Within DFT-PBEsol, yttrium zinc nickel germanide (YZnNiGe2) (space group I-4m2, tetragonal) (remark: without LO-TO splitting) is found to have a highest zone-center phonon of 267 cm⁻¹.